First-principles data

Task: estimate the r2SCAN+rVV10 result for the band of the O-H stretch of hydrogen-bonded OH bonded to In and Si (one mode per cell) at the reacting site after the step In-O-H* + HfCl4 → In-O-HfCl3* + HCl (earlier: InMe3 binds at O-H and loses Me as CH4, then H2O replaces the grafted group's Me with OH, releasing CH4 (twice)) on OH-terminated α-cristobalite SiO2(101) with 4.9 single Si-OH groups per nm² (simulation cell of 1.6 nm²) (remark: not checked against measurements; the product may have lower forms).
Answer: infrared intensity (per cell, field normal to the surface) 73 km/mol

Task: estimate the DFT-r2SCAN result for an In atom (bonded to 6 O at 2.13 to 2.52 Å) in a-InGaZnO (In:Ga:Zn = 3:2:1) (quenched structure 5, no defects) (remark: such values missed their lab check, which had only other elements; a learned potential made the glass).
Answer: quadrupole coupling C_Q of ¹¹⁵In -81 MHz and field-gradient asymmetry η 0.45

Q: What does DFT-r2SCAN give for hydrogen interstitial (H_i) in a-In-Ga-Mg-O with In:Ga:Mg = 1:1:1 (site-averaged, O coordination: 1 In + 1 Ga + 2 Mg) (remark: a learned potential made the glass; not checked against measurements)?
A: The energy relative to the average O site (charge +1) is 0.06 eV.

Task: estimate the r2SCAN+rVV10 result for the etch step (*Si)3SiBr + Cl(g) → Si-Cl-Si, with the radical bridging the two atoms whose bond has parted (Cl• breaking the Si-Si back bond) on (111) surface of silicon with one Br atop every top-layer Si atom (cell area 1.15 nm²) (remark: the gas has taken charge in one state, which semilocal DFT tends to put too low; without the halogen atom's spin-orbit coupling).
Answer: zero-point correction to the adsorption energy before reaction 0.01 eV

Task: estimate the rev-vdW-DF2 result for an ordered monolayer of the amine C6H7N (R-NH2 → RNH2*, R = phenyl) on bare hexagonal La2O3(0001) (3.74 molecules per nm², 2 per cell) (remark: this kind of calculation missed its lab check; such tilts were far too large).
Answer: mean tilt of the tails from the surface normal 50 degrees

Task: estimate the r2SCAN + Kubo-Greenwood on PBEsol geometries result for random substitution of aluminum by zirconium in Al2Cu (space group I4/mcm) (c = 2.9/100 per lattice site, or 4% relative to Al sites only, static ions, directional average) (remark: many defects may have changed form on relaxing).
Answer: residual resistivity 31.8 μΩ cm and residual resistivity per defect concentration 11 μΩ cm per % of sites

Task: estimate the r2SCAN+rVV10 result for a bilayer of GaSe-type GaInSe2 (Se-Ga-In-Se from the bottom) on ZrSe2 with its upper layer shifted 5/12 of the cell's long diagonal from AbC CbbC stacking (A/B/C positions listed from the lowest plane, anions capitalized, commensurate cell from straining to a common lattice, AbC AccA is at 1/3) (remark: not checked against measurements).
Answer: energy relative to AbC AccA stacking 10.26 meV per unit cell, interlayer spacing between the facing atomic planes 3.242 Å and electrostatic potential step (vacuum above minus below) -233.3 mV

Task: estimate the rev-vdW-DF2 result for N2O adsorbed on Ru(0001) precovered with 2.5 acac per nm² (1.59 nm² cell, acac: acetylacetonate).
Answer: shortest bond from adsorbate N to surface Ru 2.00 Å, shortest bond from adsorbate O to surface Ru 2.11 Å, N-N bond length within the adsorbate 1.35 Å and N-O bond length within the adsorbate 1.41 Å

Task: estimate the PBEsol ΔSCF on HSE06 geometries result for an O atom (bonded to 1 Si at 1.60 Å and 1 Ga at 1.81 Å with an angle of 120°; 3.1 Å from the defect's centre; 1.0 Å into the amorphous SiO2 from the interface at the metal face (0001) of Al0.25Ga0.75N) at a Ga dangling bond (backed by three N) (charge -1; 0.2 Å into the Al0.25Ga0.75N from the interface at the metal face (0001) of Al0.25Ga0.75N) in a stack of SiO2 on the polar faces of Al0.25Ga0.75N (remark: atoms' shifts narrowly missed their lab check; one small model of the interface).
Answer: core-level O 1s binding-energy shift (relative to the same atom without the defect) -0.51 eV, initial-state part of the O 1s shift (relative to the same atom without the defect) -0.40 eV and final-state (screening) part of the O 1s shift (relative to the same atom without the defect) -0.11 eV

Q: What does harmonic transition-state theory on r2SCAN+rVV10//rev-vdW-DF2 give for CH2OH(ads) → CH2(ads) + OH(ads) on NiAl(100) with Al termination (remark: the same calculation in rev-vdW-DF2 missed its lab check on barriers)?
A: The log10 of the forward rate constant in s⁻¹ (200 °C) is 7.9, the log10 of the forward rate constant in s⁻¹ (300 °C) is 8.9, the log10 of the forward rate constant in s⁻¹ (400 °C) is 9.6 and the log10 of the backward rate constant in s⁻¹ (300 °C, per site at unit coverages) is -8.1.

Q: What does optB88-vdW//rev-vdW-DF2 give for CH3N(C)CH2C(CH3)O adsorbed on Ni(111) (remark: the same calculation in rev-vdW-DF2 missed its lab check)?
A: The formation energy (against CH4(g), NH3(g), H2O(g) and H2(g)) is 4.67 eV.

Q: What does r2SCAN+rVV10 give for the band of the antisymmetric deformation of CH3 bonded to two Mo and Pt (mixed with the antisymmetric deformation of CH3 bonded to Pt; the higher in wavenumber of 2 such; one mode per cell) at the reacting site after the step Pt(MeCp)Me3 → Pt(MeCp)Me2* + Me* on clean (110) surface of molybdenum (simulation cell of 1.1 nm²) (remark: not checked against measurements; other bonds also changed, which the equation doesn't show; the product may have lower forms)?
A: The infrared intensity (per cell, field normal to the surface) is 0.0 km/mol.

Task: estimate the r2SCAN+rVV10 result for MeOH adsorbed on fluorinated MgO(111), with 13.1 bridging F per nm² (undissociated, 1.09 molecules/nm²).
Answer: shortest nonbonded distance from adsorbate O to surface Mg 3.11 Å, largest change in C-O bond length on adsorption 0.002 Å, largest change in O-H bond length on adsorption 0.001 Å and largest change in C-H bond length on adsorption 0.001 Å

Q: What does DFT-r2SCAN give for Si on In's site next to a vacancy of In in zinc-blende InP (space group F-43m) (in its lowest form at each charge)?
A: The transition level above valence band (-1/-2) is 0.50 eV, the pressure coefficient of the transition level's height above the valence band (-1/-2) is -19 meV/GPa and the pressure coefficient of the transition level's depth below the conduction band (-1/-2) is 104 meV/GPa.

Task: estimate the DD-PBE0 on HSE06 geometries result for rhodium at the zinc position (RhZn) in OZn (charge 0, spin 3/2, about C3v symmetry, nucleus: Zn with 4 O at 1.96 to 1.98 Å, 3.27 Å from the atom with the most spin, mean of 6 alike).
Answer: quadrupole coupling eQVzz/h of ⁶⁷Zn -2.84 MHz and net spin on the atom (in its Voronoi cell) 0.005 electrons

Task: estimate the HSE06 on r2SCAN geometries result for a Zn atom (neighbours O at 1.96, 1.97 and 1.98 Å; H at 1.64 Å; nearest metal Zn at 2.73 Å; 1.64 Å from the defect) at an O vacancy holding two H (charge 0; as two H on metals; the missing O was bonded to 1 Ga and 3 Zn; nearest metals Zn at 1.9 Å, Zn at 2.0 Å, Zn at 2.5 Å, Ga at 3.2 Å and Zn at 3.3 Å) in a-InGaZnO (In:Ga:Zn = 2:1:3) (remark: such values missed their lab check; a learned potential made the glass).
Answer: quadrupole coupling C_Q of ⁶⁷Zn -11.1 MHz and field-gradient asymmetry η 0.66

Task: estimate the ωB97X-D3(BJ) result for the gas-phase protolysis of Ir(hfac)(CO)2 by N2H4 to Ir(NH2NH)(CO)2 + H(hfac) (Hhfac: hexafluoroacetylacetone (enol), hfac: hexafluoroacetylacetonate).
Answer: transition-state entropy at 298 K and 1 bar (relative to the separated reactants, singlet path, step 2 of 2) -164.5 J/(mol K) and zero-point contribution to the transition-state enthalpy (relative to the separated reactants, singlet path, step 2 of 2) -6.3 kJ/mol

Task: estimate the DFT-HSE06 result for V_Al near the interface of coherently strained Al0.25Ga0.75N on GaN(0001) (6.1 Å into the Al0.25Ga0.75N from interface 2, the N face, (000-1), of GaN against Al0.25Ga0.75N, at a site bonded to 4 N, Fermi level at the VBM of GaN, against fcc Al) (remark: one site in one model; not converged with the cell's size; a hybrid's energy for a metal is a doubtful reference; not checked against measurements).
Answer: formation energy (charge -3) 14.87 eV

Task: estimate the HSE06-D3(BJ)//r2SCAN+rVV10 result for the reaction N-H* + N-SiHCl2* → (N)2SiHCl* + HCl (later ligand exchange; following N-H* + SiHCl3 → N-SiHCl2* + HCl; the grafted Si is bonded to one NH of the surface) on β-Si3N4(0001) with mixed NH2 (6.0 per nm²) and NH (6.0 per nm²) termination (surface supercell of 1.50 nm²) (remark: r2SCAN+rVV10 missed its lab check on barriers; a higher saddle may lie on the way; the saddle covers only a later part of the step; the saddle covers only part of the step).
Answer: reverse barrier (from the adsorbed products) 0.35 eV

Q: What does PBEsol on HSE06 geometries give for F on O's site next to Ga on Zr's site in monoclinic ZrO2 (space group P21/c) (charge +1, spin 1/2, on the O site with 3 Zr at a mean 2.09 Å, about C1 symmetry, nucleus: Zr with 7 O at 2.04 to 2.33 Å, 2.33 Å from the atom with the most spin) (remark: a lower, rearranged state exists)?
A: The quadrupole coupling eQVzz/h of ⁹¹Zr is -33.9 MHz and the net spin on the atom (in its Voronoi cell) is -0.011 electrons.

Q: What does r2SCAN-D4//ωB97X-D3(BJ) give for Rh(acac)(cod) + SiHCl3 → Rh(SiCl3)(cod) + Hacac (gas phase) (Hacac: acetylacetone (enol), acac: acetylacetonate, cod: 1,5-cyclooctadiene) (remark: not checked against measurements)?
A: The transition-state enthalpy at 298 K (relative to the separated reactants, singlet path, step 1 of 2) is 17.6 kJ/mol.

Q: What does RPBE//rev-vdW-DF2 give for F elimination from adsorbed SiClF to adsorbed SiCl on Si-terminated ZrSi2(021) (lattice axes c < a < b)?
A: The activation barrier from the adsorbed reactant is 0.67 eV.

Q: What does HSE06 + one-dimensional multiphonon theory give for C on Si's site next to interstitial F in 4H-SiC (space group P63mc) (on the hexagonal site of Si, net spin 0 μB at charge +1 and 1 μB at charge 0) (remark: one charge is never the lowest (negative U); other routes probably dominate; such values missed their lab check badly, and real capture can be far faster)?
A: The direct multiphonon capture cross-section at 150 K (hole capture at charge 0) is 4.4e-20 cm², the direct multiphonon capture cross-section at 450 K (hole capture at charge 0) is 1.4e-19 cm², the direct multiphonon capture coefficient at 300 K (hole capture at charge 0) is 5.5e-13 cm³/s and the activation energy of the capture cross-section near 300 K (hole capture at charge 0) is 0.04 eV.

Task: estimate the DFT-PBEsol result for the band of the bend of CH bonded to two C and Ru (mixed with the C-C stretch of CH bonded to two C and Ru; the 2nd highest in wavenumber of 5 such; 2 modes per cell) at the reacting site after the step O-H* + RuCp2 → O-Ru(C5H5)* + CpH on hydroxylated α-Al2O3(0001), with 15.3 bridging OH per nm² (1.4 nm² cell) (remark: not checked against measurements; the product may have lower forms; rough, from few k-points).
Answer: infrared intensity (per cell, summed over both in-plane directions) 10 km/mol